{"formula": "gaseous IrF(CO)3⁺", "case": "doublet, cation of: tricarbonylfluoroiridium", "xc": "ωB97X-D3(BJ)", "largest carbon–iridium–fluorine bond angle [°]": 171}